First-principles data

Pb3STe2 (space group #71), +3% biaxial strain parallel to (010), zero out-of-plane strain by DFT-HSE06 -> computed energy gap 0.99 eV